Computed values

With RPBE, we obtain for an As DB (AsGaIn back-bonded) near Al2O3/In0.5Ga0.5As(001) with As termination (1.4 Å into the In0.5Ga0.5As from interface 2, the lower As-terminated (001) face of In0.5Ga0.5As against Al2O3, total charge 0, reaction: As-H → H in one of that atom's back bonds) (remark: one path at one site in one model; the bonds that change differ from those named; not checked against measurements) an energy of the transition state relative to the neutral passivated site alone of 0.71 eV and an energy of the final state relative to the neutral passivated site alone of -0.51 eV.